We ran r²SCAN on tetragonal ordered W0.5Mo0.5 [P4/nmm, tetragonal] (remark: metallic, and in good metals electrons carry most of the heat) and found that its bulk-to-shear modulus ratio is 2.07, its longitudinal wave velocity is 5.75 km s⁻¹, its transverse sound velocity is 3.11 km s⁻¹, its average acoustic velocity is 3.47 km s⁻¹, its Debye temperature (ΘD) is 412 K and its minimum lattice thermal conductivity κ_min is 1.1 W/m-K.
When TaZn2 [P63/mmc] is calculated with r²SCAN (remark: metallic, and in good metals electrons carry most of the heat), the bulk-to-shear modulus ratio is 1.61, the longitudinal wave velocity is 5.10 km s⁻¹, the transverse sound velocity is 2.97 km s⁻¹, the average acoustic velocity is 3.30 km s⁻¹, the Debye temperature (ΘD) is 402 K and the minimum lattice thermal conductivity κ_min is 1.0 W/m-K.
When orthorhombic intermetallic Mg2HfIn3 [Cmmm, orthorhombic] is calculated with r²SCAN (remark: metallic, and in good metals electrons carry most of the heat), the bulk-to-shear modulus ratio is 1.68, the longitudinal wave velocity is 4.13 km s⁻¹, the transverse sound velocity is 2.38 km s⁻¹, the average acoustic velocity is 2.64 km s⁻¹, the Debye temperature (ΘD) is 283 K and the minimum lattice thermal conductivity κ_min is 0.64 W/m-K.
We ran r²SCAN+rVV10 on orthorhombic Rb2TeSe2 [Cmc21, orthorhombic] and found that its bulk-to-shear modulus ratio is 1.59, its longitudinal wave velocity is 2.77 km s⁻¹, its transverse sound velocity is 1.62 km s⁻¹, its average acoustic velocity is 1.80 km s⁻¹, its Debye temperature (ΘD) is 164 K and its minimum lattice thermal conductivity κ_min is 0.32 W/m-K.
We ran r²SCAN on hexagonal lanthanum tin bromide (La5Sn3Br) [P63/mcm, hexagonal] (remark: metallic, and in good metals electrons carry most of the heat) and found that its bulk-to-shear modulus ratio is 1.68, its longitudinal wave velocity is 3.86 km s⁻¹, its transverse sound velocity is 2.23 km s⁻¹, its average acoustic velocity is 2.47 km s⁻¹, its Debye temperature (ΘD) is 232 K and its minimum lattice thermal conductivity κ_min is 0.46 W/m-K.
We ran r²SCAN+rVV10 on Pb2Bi2Se5 [P-3m1] and found that its bulk-to-shear modulus ratio is 1.70, its longitudinal wave velocity is 3.00 km s⁻¹, its transverse sound velocity is 1.73 km s⁻¹, its average acoustic velocity is 1.92 km s⁻¹, its Debye temperature (ΘD) is 186 K and its minimum lattice thermal conductivity κ_min is 0.38 W/m-K.
When monoclinic CuZnAs2O7 [P21/c, monoclinic] is calculated with r²SCAN, the bulk-to-shear modulus ratio is 2.65, the longitudinal wave velocity is 5.83 km s⁻¹, the transverse sound velocity is 2.92 km s⁻¹, the average acoustic velocity is 3.28 km s⁻¹, the Debye temperature (ΘD) is 425 K and the minimum lattice thermal conductivity κ_min is 1.2 W/m-K.
When trigonal K6OSe2 [P-3m1, trigonal] is calculated with r²SCAN+rVV10, the bulk-to-shear modulus ratio is 1.61, the longitudinal wave velocity is 3.90 km s⁻¹, the transverse sound velocity is 2.27 km s⁻¹, the average acoustic velocity is 2.52 km s⁻¹, the Debye temperature (ΘD) is 247 K and the minimum lattice thermal conductivity κ_min is 0.51 W/m-K.
When tetragonal strontium indium oxide (Sr3In2O6) [I4/mmm, tetragonal] is calculated with r²SCAN, the bulk-to-shear modulus ratio is 2.80, the longitudinal wave velocity is 5.27 km s⁻¹, the transverse sound velocity is 2.59 km s⁻¹, the average acoustic velocity is 2.91 km s⁻¹, the Debye temperature (ΘD) is 346 K and the minimum lattice thermal conductivity κ_min is 0.93 W/m-K.
We ran r²SCAN on orthorhombic intermetallic CaPtZn2Ga [Imm2, orthorhombic] (remark: metallic, and in good metals electrons carry most of the heat) and found that its bulk-to-shear modulus ratio is 4.07, its longitudinal wave velocity is 3.70 km s⁻¹, its transverse sound velocity is 1.59 km s⁻¹, its average acoustic velocity is 1.80 km s⁻¹, its Debye temperature (ΘD) is 203 K and its minimum lattice thermal conductivity κ_min is 0.55 W/m-K.
When beta-zirconium nitride iodide is calculated with r²SCAN+rVV10, the bulk-to-shear modulus ratio is 1.94, the longitudinal wave velocity is 3.76 km s⁻¹, the transverse sound velocity is 2.08 km s⁻¹, the average acoustic velocity is 2.32 km s⁻¹, the Debye temperature (ΘD) is 250 K and the minimum lattice thermal conductivity κ_min is 0.58 W/m-K.
When MnPd12In3 [P4/mmm] is calculated with r²SCAN (remark: metallic, and in good metals electrons carry most of the heat), the bulk-to-shear modulus ratio is 3.64, the longitudinal wave velocity is 4.45 km s⁻¹, the transverse sound velocity is 2.00 km s⁻¹, the average acoustic velocity is 2.25 km s⁻¹, the Debye temperature (ΘD) is 268 K and the minimum lattice thermal conductivity κ_min is 0.75 W/m-K.